Simulation summary

When the rubidium gold carbide RbAuC2 (P4/mmm) is calculated with hybrid DFT (HSE06), the calculated band gap is 3.07 eV.